bond-breaking step that turns adsorbed CH3NH2 into adsorbed CH3NH plus hydrogen adatom on Al/Co-terminated CoAl(110) by RPBE//rev-vdW-DF2 -> reaction barrier measured from the adsorbed reactant 1.07 eV, E_TS − E(gas-phase reactant) 0.58 eV
SiBrCl2(a) → SiCl2(a) + Br(a) step on the C49-TiSi2(021) slab terminated by Si (bulk cell with a < c < b) by r2SCAN+rVV10//rev-vdW-DF2 (remark: the same calculation in rev-vdW-DF2 missed its lab check) -> reaction barrier measured from the adsorbed reactant 0.50 eV
near-interface N dangling bond back-bonded to three Ga atoms in Al2O3/GaN(0001), 1.1 Å into the GaN from interface 2, the N face, (000-1), of GaN against Al2O3, total charge 0, reaction: N• + H2 → N-H + H by DFT-HSE06 (remark: one path at one site in one model; the released atom ends up bonded, not free; not checked against measurements) -> energy of the final state with respect to the neutral dangling bond plus free H2 -0.16 eV, reaction energy from isolated reactants to isolated products -0.32 eV
amorphous Si3N4 film surface with NH2 and NH site densities of 4.3 and 4.3 nm⁻², respectively, reaction Hf(NMe2)4 → HfC8H24N4* (in which the surface's N-Si bond parts; Hf(NMe2)4 = tetrakis(dimethylamido)hafnium), 1.16 nm² cell, gas at 10 Pa by transition-state theory on HSE06-D3(BJ)//r2SCAN+rVV10 (remark: r2SCAN+rVV10 missed its lab check on sticking probabilities; its edge-sharing tetrahedra may be unusually reactive; one patch of a glass that a learned potential made; other bonds change too; the adsorbed molecule has a nearly broken bond; the slab has a lower form; with estimated vibrations) -> log10 of the net rate per site in s⁻¹ at 150 °C, for this reaction in the absence of competing ones -7.3, log10 of the net rate per site in s⁻¹ at 250 °C, for this reaction in the absence of competing ones -7.2, log10 of the net rate per site in s⁻¹ at 350 °C, for this reaction in the absence of competing ones -7.1, log10 of the net rate per site in s⁻¹ at 450 °C, for this reaction in the absence of competing ones -7.0
gaseous Cu(acac)(SMe2)⁺, doublet, cation of: (acetylacetonato)(dimethyl sulfide)copper by ωB97X-D3(BJ) -> Hirshfeld partial charge on copper 0.65 e, Hirshfeld fragment charge q(acac) -0.04 e, Hirshfeld charge on the dimethyl sulfide ligand 0.38 e, Hirshfeld ρ_s(Cu) 0.62, Hirshfeld spin population on the acetylacetonato ligand 0.32, Hirshfeld spin population on the dimethyl sulfide ligand 0.06
O vacancy near the amorphous Al2O3/amorphous InGaZn4O7 interface, 0.7 Å into the amorphous Al2O3 from interface 1, at a site bonded to 2 Al + 1 Zn by DFT-r2SCAN (remark: one site in one model; shallow levels aren't counted; includes a wider rearrangement of the stack; a lower structure may be missing) -> stable charge q between the valence and conduction band edges of a-InGaZn4O7 2 e
alpha-quartz SiO2, (Al_Si + H_i) complex, charge -1, spin 1/2, about C1 symmetry, nucleus: O with 1 Si at 1.57 Å and 1 Al at 1.73 Å, 2.24 Å from the atom with the most spin by DFT-HSE06 (remark: this charge is never the stable one) -> integrated p spin density inside the atomic PAW sphere 0.026 electrons
SiMe3(OMe) adsorbed on fluorinated monoclinic HfO2(-111), with 18.3 F per nm², coverage 0.76 per nm², intact by RPA@PBEsol//r2SCAN+rVV10 (remark: not checked against measurements; the surface is metastable, as it has a lower form; a bond of the surface opens) -> energy of adsorption, negative when adsorption is favorable -1.15 eV
interstitial H2 molecule in 1:1:4 amorphous In-Ga-Zn oxide (ratio In:Ga:Zn), mean over sites beside voids by HSE06 + transition-state theory with r2SCAN prefactors (remark: a learned potential made the glass; not checked against measurements) -> log10 rate of the lowest-barrier H2 diffusion hop, in s⁻¹, charge state 0, T = 100 °C 0.0, log10 rate of the lowest-barrier H2 diffusion hop, in s⁻¹, charge state 0, T = 250 °C 3.5, log10 rate of the lowest-barrier H2 diffusion hop, in s⁻¹, charge state 0, T = 400 °C 5.4
loss of O⁻ from MoOF4 on gas-phase electron attachment to leave neutral MoF4 by CCSD(T)//ωB97X-D3(BJ) (remark: not checked against measurements; some of this molecule's thresholds have a large triples correction) -> thermodynamic energy threshold E_thr at 0 K 4.62 eV
bare Ta(110), C atom (in CH3O; bonded to 3 H and O) of reacted MeOH (split into CH3O (on Ta) and H (on Ta)), coverage 0.81 per nm² by r2SCAN ΔSCF on r2SCAN+rVV10 geometries (remark: not checked against measurements; other products may be lower) -> core-level C 1s binding-energy shift (relative to C bonded to 3 H and O in gaseous MeOH, after adding the adsorbate-free surface's work function) -1.30 eV, initial-state part of the C 1s shift (relative to C bonded to 3 H and O in gaseous MeOH, after adding the adsorbate-free surface's work function) 1.61 eV, final-state (screening) part of the C 1s shift (relative to C bonded to 3 H and O in gaseous MeOH, after adding the adsorbate-free surface's work function) -2.91 eV
bare Cu(111), C atom (bonded to 3 H and Si; one of 3 alike) of intact adsorbed SiMe3(OMe), coverage 1.14 per nm² by r2SCAN ΔSCF on r2SCAN+rVV10 geometries (remark: its lab check passed, but had no case like this; the hole is probably overscreened in this small cell) -> E_B(C 1s) (E_F = 0, calibrated to one experimental line) 284.04 eV
isolated system of one neutral lithium atom and one neutral indium atom, lowest electronic state found, relative to the separate atoms by scalar-relativistic PBE0 (remark: not checked against measurements) -> potential energy of interaction with the atoms 1.4 Å apart 7.362 eV, potential energy of interaction with the atoms 1.5 Å apart 5.174 eV, potential energy of interaction with the atoms 1.6 Å apart 3.610 eV, potential energy of interaction with the atoms 1.8 Å apart 1.670 eV, potential energy of interaction with the atoms 2 Å apart 0.563 eV, potential energy of interaction with the atoms 2.2 Å apart -0.181 eV
In-Zn-O in the amorphous phase (In:Zn at. ratio 5:1), O atom (bonded to 4 In at 2.16 to 2.34 Å), defect-free, quenched sample 1 by LAK on r2SCAN geometries (remark: such values missed their lab check; a learned potential made the glass) -> ¹⁷O quadrupolar coupling constant C_Q 0.98 MHz
4.5×10²⁰ cm⁻³ Ga-doped SiC (polytype 3C, F-43m, C-site dopant fraction 0.926%), periodic array of neutral dopants, at the undoped r2SCAN lattice, no spin-orbit coupling by TASK on r2SCAN geometries (remark: not checked against measurements) -> calculated shift in bandgap energy from the undoped to the doped crystal (host-like band edges) 0.083 eV
O interstitial in a TaN(001)/monoclinic HfO2(001)/TaN(001) stack, 7.5 Å from the electrode's outer plane at interface 1, in the monoclinic HfO2, 7.5×10¹³ per cm² by DFT-r2SCAN (remark: one site in one model; the defect moves or rebonds away from this site; only one void was searched; not checked against measurements) -> defect formation energy at the electrode Fermi level, referenced to O2 molecules -6.37 eV
Ta(HF)NF* → TaNF* + HF* on TaN(10-11) (ε phase, N-term.) by r2SCAN+rVV10//rev-vdW-DF2 (remark: the same calculation in rev-vdW-DF2 missed its lab check; freeing the products takes more than this barrier; a reactant or product has no intact minimum) -> reaction barrier measured from the adsorbed reactant 0.42 eV
gas-phase abstraction Ru(dmbd)(CO)3 + CH3 → Ru(CH3C(CH2)C(CH2)CH2)(CO)3 + CH4, dmbd: 2,3-dimethylbutadiene by ωB97X-D3(BJ) -> Hirshfeld charge q(Ru) in the first product 0.29 e, C-H bond length in the second product (bond formed by the reaction) 1.10 angstrom, MBO(C–H) for the new bond in the second product 1.00, C Hirshfeld charge (product 2) -0.17 e
reaction Ta(N(CH3)2)5(g) + 4 SiH3Cl(g) → TaSi2(s) + 2 SiH2Cl2(g) + 5 CH3NCH2(g) + 13/2 H2(g) by ωB97M(2) with measured sublimation enthalpies and rev-vdW-DF2's formation energy of the solid (remark: the same calculation in ωB97M-V missed its lab check) -> Δ_rH(298 K) 4.77 eV
an O vacancy with added 2 F near the interface of amorphous HfO2 on amorphous In3GaZn2O8, 0.5 Å into the amorphous In3GaZn2O8 from interface 1 by HISS (remark: one site in one model; shallow levels aren't counted) -> stable charge q between the valence and conduction band edges of a-In3GaZn2O8 0.00 e
AlF(a) → Al(a) + F(a) dissociation step on the Rh(111) facet by rev-vdW-DF2 (remark: this method puts whole depositions too far uphill) -> energy of reaction with all species adsorbed separately 2.13 eV
nickel silicide NiSi (space group Pnma), Ti diffusion via vacancies, on Ni's site, paired with a vacancy of Ni, axes b < a < c by DFT-r2SCAN -> Q_Bader(Ti), lowest-energy state 1.27 e, magnetic moment of the titanium atom in the minimum-energy configuration 0.0 Bohr magnetons, defect-induced volume change upon relaxation, lowest-energy state 3.8 Å3, minimum Ti-Si distance in the ground state 2.42 angstrom, minimum Ti-Ni distance in the ground state 2.54 angstrom
MeNH2 adsorbed on hydroxylated anatase TiO2(001), with 4.7 terminal OH per nm², coverage 0.78 per nm², intact by RPA@PBEsol//r2SCAN+rVV10 (remark: not checked against measurements; the real surface's reconstruction is left out; at best metastable, as a reacted form is lower in r2SCAN+rVV10) -> energy of adsorption, negative when adsorption is favorable -0.98 eV
a-InGaZnO4 (cooling rate 270 K/ps), O atom (bonded to 1 In and 2 Ga; 2.77 Å from the defect) at an O vacancy (charge 0; the missing O was bonded to 1 In, 1 Ga and 2 Zn; nearest metals Ga at 1.5 Å, In at 1.9 Å, Zn at 2.2 Å, Zn at 2.5 Å and In at 3.5 Å) by DFT-r2SCAN (remark: such values missed their lab check; a learned potential made the glass) -> ¹⁷O quadrupolar coupling constant C_Q 6.02 MHz, asymmetry parameter of the nuclear quadrupole interaction 0.37